First-principles data

compound; symmetry; method; result; experimental value
Na2B29; Imm2; r²SCAN; "real permittivity ε′ at 633 nm 7.6; dielectric loss factor ε″ at 633 nm wavelength 2.9"; -
Sn3BaSb2; C2/m; r²SCAN+rVV10; "average Bader charge of Ba 1.28 e; average Bader charge of Sn 0.11 e; average Bader charge of Sb -0.80 e"; -
weberite-type Ag2Te2O7; -; r²SCAN; "per-atom electron population of the occupied O(2p) states 4.9; occupied O 2p band center relative to the Fermi level -4.16 eV"; -
LaY7O12; I212121; r²SCAN; splitting of the top two valence bands 0.08 eV; -
Mn3U2Si5; P4/mnc; r²SCAN; crystallographic density Dx 8.40 g/cm3; density 8.45 g/cm³ (tetragonal, directly measured, not X-ray)
Ni6TaTi; P-6m2; r²SCAN; average interband contribution to Im(ε) in the 800–2500 nm range 31; -
Ru2PuSiC; Cmcm; r²SCAN; "Pu 6d partial density of states at the Fermi level per eV per Pu atom 0.36; Pu 5f partial density of states at the Fermi level per eV per Pu atom 1.79; Ru 4d partial density of states at the Fermi level per eV per Ru atom 0.70; Si 3p partial density of states at the Fermi level per eV per Si atom 0.17; C 2p partial density of states at the Fermi level per eV per C atom 0.14"; -
PtMnHf2; P4/mmm; r²SCAN; "lightness (L*) 77; a* 2; colour coordinate b* 6; chroma (C*ab) 7"; -
Sr2CaUO6; P21/c; r²SCAN; "elastic stiffness constant C11 181 GPa; elastic stiffness constant C12 81.5 GPa; elastic stiffness constant C13 74.5 GPa; elastic stiffness constant C22 184 GPa; elastic stiffness constant C23 70.3 GPa; elastic stiffness constant C33 170 GPa"; -
PdHgK2Br6; P21/c; r²SCAN+rVV10; atomic volume 30.9 Å^3/atom; -
Cr2Ni6Ru; C2/m; r²SCAN; "first-neighbor distance r(Ni–Ni) 2.46 Å; nearest-neighbour Cr–Ru distance 2.50 Å"; -
Sc3LiCl8; R-3m; r²SCAN+rVV10; "logarithmic derivative of the magnetic moment with respect to volume 0.23; bulk modulus 20.6 GPa"; -
Au2SeCl2; P-1; r²SCAN+rVV10; "average Bader volume of Au 21.6 Å3; average Bader volume of Se 20.5 Å3; average Bader volume of Cl 26.0 Å3"; -
C18H13BrO2S; P21; r²SCAN+rVV10; "DOS effective mass md* of the conduction band 11 m_e; effective density of states at the conduction band edge at 300 K 9.7e+20 per cm³; energy separation between the two lowest conduction bands 0.00 eV; hole effective mass 14 m_e; m*_DOS,h 9.1 m_e; NV (300 K) 6.9e+20 per cm³"; -
RhVNb6; Pm-3; r²SCAN + spin-orbit coupling; spin magnetization 0.16 T; -
Na3SbTe3; P213; r²SCAN+rVV10; formation energy -0.77 eV/atom; -